Computed values

a Si dangling bond (backed by three N) near the interface of Si3N4 on the polar faces of GaN, 5.1 Å into the amorphous Si3N4 from interface 2, the N face, (000-1), of GaN against Si3N4, total charge 0, reaction: Si• + HF → Si-F + H / DFT (r2SCAN) (remark: one path at one site in one model; the start was held apart, and is no minimum; a higher saddle may be missing; more than one step, with one saddle converged; the path dips below its start; only H's modes are counted; not checked against measurements) / ZPE correction to Ea,fwd with ordinary hydrogen (protium) -0.159 eV / ΔE_ZPE‡ (forward, D) -0.112 eV / ΔE_ZPE,rev (H) 0.004 eV / zero-point shift of the backward barrier, ²H 0.003 eV / reaction-energy shift from zero-point motion for ¹H -0.163 eV / change in reaction energy due to zero-point energy, deuterated -0.115 eV
RuCp2 adsorbed on fluorinated rutile SnO2(110), with 4.7 terminal F and 4.7 bridging F per nm², molecular adsorbate, areal density 0.78 nm⁻² / r²SCAN+rVV10 (remark: the gap nearly closes, so it's sensitive to the cell and method) / minimum non-bonding separation of adsorbate H from surface F 2.52 Å / largest-magnitude change in Ru-C bond length on adsorption (signed) 0.044 Å
Cu [Fm-3m, cubic], uniaxial tension along [100] superimposed on a constant hydrostatic pressure of 4 GPa, other stress components relaxed, stress and strain relative to the hydrostatic state / DFT-PBEsol (remark: past the first instability in r2SCAN) / σ_true (tension, ε = 10%) 12.0 GPa / σ_true (tension, ε = 12.5%) 15.3 GPa / σ_true (tension, ε = 15%) 18.5 GPa / σ_true (tension, ε = 17.5%) 21.5 GPa / σ_true (tension, ε = 20%) 24.2 GPa / σ_true (tension, ε = 22.5%) 26.6 GPa
glassy Al2O3, one Ar atom, at the diffusion-path bottleneck for a single cell, surrounding ring of 5 Al and 5 O, nearest atom of the undisturbed glass 1.9 Å from the centre, closest gas–glass pair Ar–Al at 2.46 Å / r²SCAN+rVV10 (remark: a learned potential made the glass; bonds of the glass change) / hopping distance for the barrier crossing 2.6 Å / maximum net displacement of a glass atom in the jump over the barrier 0.8 Å / migration energy Em for that individual jump from its shallower side, computed with coarser settings 0.28 eV / energy barrier for that single jump from its lower-energy side at coarser settings 1.27 eV
bcc Mo(110) / 7.5 F atoms per nm² / CsCl-type NiAl(110) junction, from bottom to top, interface supercell of 9:6 surface cells, strain no more than 2.5%, close-packed rows 16° off those of the crystal before / DFT (r2SCAN) (remark: this method missed its lab check; an idealized interface; the parted faces rebuild; a lower structure may exist) / work of separation for the easiest cleavage plane 1.73 J m⁻²
α-cristobalite SiO2(101) slab terminated by 4.9 single Si–OH groups per nm² of surface, etch step (*O)2TiF2 + HCl(g) → (*O)TiClF2 + *OH (HCl breaking the Ti-O back bond; once the site has reacted with 1 HF; Ti in place of the reacting Si atom; the site also has a dative bond to *OH), 1.63 nm² surface cell / r²SCAN+rVV10 (remark: this method missed its lab check on barriers) / activation energy from the adsorbed state 0.47 eV / barrier height relative to the separated reactants 0.14 eV / ΔE‡_rev (from an intermediate) 0.30 eV
amorphous In-Ga-Zn oxide (In:Ga:Zn = 2:2:1), O atom (bonded to 2 In, 1 Ga and 1 Zn; 3.94 Å from the defect) at interstitial H (charge +1; as a hydroxyl; nearest metals Ga at 2.3 Å, Ga at 2.5 Å, Ga at 2.6 Å, In at 2.7 Å and In at 3.5 Å) / HSE06 on r²SCAN geometries (remark: such values missed their lab check; a learned potential made the glass; includes a lasting rearrangement of the glass; the sign means little, as η is near 1) / oxygen-17 quadrupolar coupling C_Q 3.94 MHz
Al(Me-amd)I2 on NiAl(110) terminated by both Al and Ni, Me-amd: N,N'-dimethylacetamidinate / detailed balance with unit sticking on r²SCAN+rVV10//rev-vdW-DF2 (remark: the same calculation in rev-vdW-DF2 missed its lab check on binding energies; some starts fell apart, so it may be short-lived) / desorption rate constant at 200 °C, log10(k/s⁻¹) 1.2 / desorption rate constant at 300 °C, log10(k/s⁻¹) 4.6 / desorption rate constant at 400 °C, log10(k/s⁻¹) 6.9
Ca5Pt2 [C2/c], r2SCAN structure, axes b < c < a / LAK + Boltzmann transport with a constant relaxation time (remark: the same calculation in r2SCAN missed its lab check on Hall coefficients for a constant mean free path) / low-field ordinary Hall constant at 295 K, averaged over field directions (positive if hole-like) -3.32 ×10⁻¹⁰ m³/C
Zn and Ti co-doped wurtzite AlN (12.5% and 12.5% of cation sites, respectively), fully relaxed, single Al36Zn6Ti6N48 SQS, single domain / hybrid DFT (HSE06) (remark: not checked against measurements) / elastic modulus C11 356 GPa / elastic modulus C12 144 GPa / elastic modulus C13 120 GPa / elastic modulus C33 302 GPa / elastic modulus C44 105 GPa
transition state in the aqueous cleavage of the Si-N bond of Si(CH3)3-NHSiH3 (a cluster model of SiCN) by water (helped by H3PO4), 3 further explicit waters, etchant at 1 mol/L, direct path with no adduct; at this point: Si-O forms, Si-N breaks and H transfer / ωB97M-V/SMD//B3LYP-D4 / WBI(Si–N_leaving) 0.12 / IAO net charge q(Si) of the central atom 1.52 e / IAO charge on the leaving N -0.99 e / Wiberg bond index (WBI) for the incipient Si–O bond 0.50
SiO2/Si3N4, O vacancy (charge 0; 1.4 Å into the amorphous SiO2 from the interface; nearest its centre are N at 0.1 Å, Si at 1.6 Å and Si at 1.7 Å) in a stack / PBEsol on HSE06 geometries (remark: atoms' shifts narrowly missed their lab check; one small model of the interface; atoms move off their sites) / defect-induced Si 2p BE shift without final-state effects (one atom 3.1 Å from the defect center, lower signed value of the 2 site types there) -0.15 eV / change in Si 2p binding energy on introducing the defect (initial-state model, single atom, higher in value of 2 kinds of site 3.1 Å from the defect centre) 0.92 eV / initial-state contribution to the defect-induced O 1s binding-energy shift of an atom 3.3 Å from the defect's center -0.27 eV / initial-state contribution to the defect-induced Si 2p binding-energy shift of an atom 3.3 Å from the defect's center -0.30 eV / initial-state contribution to the defect-induced Si 2p binding-energy shift of an atom 3.4 Å from the defect's center 0.03 eV
non-crystalline In-Zn oxide of metal composition In:Zn = 5:1, O atom (bonded to 3 In and 1 Zn; 3.83 Å from the defect) at an O vacancy holding two H (charge +2; as one H on metal and a hydroxyl; the missing O was bonded to 4 In and 1 Zn; nearest metals Zn at 2.0 Å, In at 2.3 Å, In at 2.6 Å, In at 2.7 Å and In at 2.8 Å) / HSE06 on r²SCAN geometries (remark: such values missed their lab check; a learned potential made the glass) / oxygen-17 quadrupolar coupling C_Q 1.64 MHz
wurtzite GaN [P63mc], interstitial Ga, charge +2, spin 1/2, about C3v symmetry / r²SCAN on HSE06 geometries / net unpaired spin on all gallium atoms combined 0.45 electrons / net unpaired spin on all nitrogen atoms combined 0.55 electrons
InGaZnO4 quenched into the amorphous state at 270 K ps⁻¹, O atom (bonded to 1 In and 2 Ga; 2.35 Å from the defect) at an O vacancy (charge 0; the missing O was bonded to 1 In, 2 Ga and 1 Zn; nearest metals Ga at 1.5 Å, Zn at 1.7 Å, Ga at 2.4 Å, In at 2.5 Å and In at 3.5 Å) / DFT (r2SCAN) (remark: not checked against measurements; a learned potential made the glass; with the core hole its sign may differ) / O 1s binding energy shift in the initial-state approximation, relative to the O mean in the pristine film 0.05 eV / initial-state ΔBE(O 1s) vs. the same atom without the defect 0.02 eV
ordered Si0.5Ge0.5 [F-43m, cubic], Ge PKA, primary knock-on atom with 4 bonds to Si, given 20.6 eV of kinetic energy along [1 0.08 0.09], 55° from head-on with a bonded neighbor, aimed 1.4 Å wide of the Si atom 4.4 Å ahead, one 144-atom simulation at 0 K / r²SCAN molecular dynamics / instantaneous KE of the primary recoil (t = 667.76 fs) 0.02 eV